HSE06 on r2SCAN geometries run on silicon-doped BAs (F-43m) with a dopant concentration of 5.7×10²⁰ atoms/cm³ (1.56% of the arsenic replaced), neutral dopants on a regular lattice, r2SCAN cell of the dopant-free crystal, SOC off (remark: not checked against measurements) finished: dopant scattering potential for holes (rms matrix element times cell volume, between states 0.57 Å⁻¹ apart and 0.35 eV from the band edge) = 27 eV Å³
LAK on r2SCAN geometries run on lithium-doped ZnSe (F-43m) with a dopant concentration of 3.4×10²⁰ atoms/cm³ (1.56% of the zinc replaced), neutral dopants on a regular lattice, r2SCAN cell of the dopant-free crystal, SOC off (remark: not checked against measurements) finished: dopant scattering potential for holes (rms matrix element times cell volume, between states 0.48 Å⁻¹ apart and 0.13 eV from the band edge) = 25 eV Å³
TASK on r2SCAN+rVV10 geometries run on γ-polytype InSe (R3m) where As occupies 6.25% of the Se sites, dopant density 1.1 × 10²¹ cm⁻³, bulk, neutral dopants in a periodic supercell, site with 3 In neighbors below the layer midplane (along z), pristine r2SCAN+rVV10 lattice constants, 3m site symmetry, SOC neglected (remark: not checked against measurements; another form is close in energy, and other methods may prefer it) finished: dopant scattering potential for holes (rms matrix element times cell volume, between states 0.37 Å⁻¹ apart and 0.61 eV from the band edge) = 230 eV Å³
TASK on r2SCAN geometries run on heavily silicon-doped AlSb (F-43m, 1.1×10²¹ dopant atoms/cm³ on 6.25% of the antimony sites), ordered neutral dopants, r2SCAN+rVV10 lattice parameters of the pristine host, spin-orbit coupling neglected (remark: not checked against measurements) finished: dopant scattering potential for holes (rms matrix element times cell volume, between states 0.72 Å⁻¹ apart and 0.22 eV from the band edge) = 38 eV Å³
HSE06 on r2SCAN geometries run on Ge (Fd-3m) with Zn on 3.12% of the Ge sites (1.4×10²¹ cm⁻³), periodic array of neutral dopants, at the undoped r2SCAN lattice, no spin-orbit coupling, conduction band edge taken at L (remark: not checked against measurements) finished: dopant scattering potential for holes (rms matrix element times cell volume, between states 0.78 Å⁻¹ apart and 0.40 eV from the band edge) = 160 eV Å³
r²SCAN run on AlAs (F-43m) with Si on 3.12% of the As sites (6.8×10²⁰ cm⁻³), periodic array of neutral dopants, at the undoped r2SCAN lattice, no spin-orbit coupling (remark: not checked against measurements) finished: dopant scattering potential for holes (rms matrix element times cell volume, between states 0.55 Å⁻¹ apart and 0.17 eV from the band edge) = 98 eV Å³
LAK on r2SCAN geometries run on beryllium-doped BAs (F-43m) with a dopant concentration of 5.7×10²⁰ atoms/cm³ (1.56% of the boron replaced), neutral dopants on a regular lattice, r2SCAN cell of the dopant-free crystal, SOC off (remark: not checked against measurements) finished: dopant scattering potential for holes (rms matrix element times cell volume, between states 0.57 Å⁻¹ apart and 0.35 eV from the band edge) = 33 eV Å³
LAK on r2SCAN geometries run on heavily germanium-doped BP (F-43m, 1.3×10²¹ dopant atoms/cm³ on 3.12% of the phosphorus sites), neutral dopants on a regular lattice, r2SCAN cell of the dopant-free crystal, SOC off (remark: not checked against measurements) finished: dopant scattering potential for holes (rms matrix element times cell volume, between states 0.69 Å⁻¹ apart and 0.43 eV from the band edge) = 79 eV Å³
HSE06 on r2SCAN geometries run on copper-doped CdTe (F-43m) with a dopant concentration of 9.0×10²⁰ atoms/cm³ (6.25% of the cadmium replaced), ordered neutral dopants, r2SCAN+rVV10 lattice parameters of the pristine host, spin-orbit coupling neglected (remark: not checked against measurements) finished: dopant scattering potential for holes (rms matrix element times cell volume, between states 0.68 Å⁻¹ apart and 0.19 eV from the band edge) = 120 eV Å³
r2SCAN on r2SCAN+rVV10 geometries run on 2H-stacked MoTe2 (P63/mmc) in which niobium substitutes for 2% of the molybdenum atoms (impurity density 2.6×10²⁰ cm⁻³), bulk layered material, ordered neutral dopants, lattice constants fixed at pristine r2SCAN+rVV10 values, SOC neglected (remark: not checked against measurements) finished: dopant scattering potential for holes (rms matrix element times cell volume, between states 1.08 Å⁻¹ apart and 0.10 eV from the band edge) = 23 eV Å³
r²SCAN run on AlP (F-43m) with Mg on 3.12% of the Al sites (7.6×10²⁰ cm⁻³), periodic array of neutral dopants, at the undoped r2SCAN lattice, no spin-orbit coupling (remark: not checked against measurements) finished: dopant scattering potential for holes (rms matrix element times cell volume, between states 0.57 Å⁻¹ apart and 0.15 eV from the band edge) = 59 eV Å³